Simulation summary

Q: What does r2SCAN meta-GGA give for In3Rh2NiSc3 [No. 189]?
A: The wavelength (dip in reflectance) is 670 nm and the reflectance (dip in reflectance) is 47 %.

Task: estimate the r2SCAN meta-GGA result for GaZn2Ru [No. 11].
Answer: wavelength (dip in reflectance) 400 nm and reflectance (dip in reflectance) 42 %

Q: What does r2SCAN meta-GGA give for BaTl2 [P63/mmc]?
A: The wavelength (dip in reflectance) is 430 nm and the reflectance (dip in reflectance) is 52 %.

Task: estimate the r2SCAN meta-GGA result for Pd3RhZr4 [No. 6].
Answer: wavelength (dip in reflectance) 450 nm and reflectance (dip in reflectance) 43 %

Task: estimate the r2SCAN meta-GGA result for MgHf2C [R-3m].
Answer: wavelength (dip in reflectance) 560 nm and reflectance (dip in reflectance) 51 %

Task: estimate the r2SCAN meta-GGA result for Ru2Ti3Hf [No. 123].
Answer: wavelength (dip in reflectance) 490 nm and reflectance (dip in reflectance) 53 %

Task: estimate the r2SCAN meta-GGA result for Zn3Cu2NiSc3 [No. 189].
Answer: wavelength (dip in reflectance) 670 nm and reflectance (dip in reflectance) 52 %

Task: estimate the r2SCAN meta-GGA result for AgBa2Ge3 [No. 69].
Answer: wavelength (dip in reflectance) 440 nm and reflectance (dip in reflectance) 38 %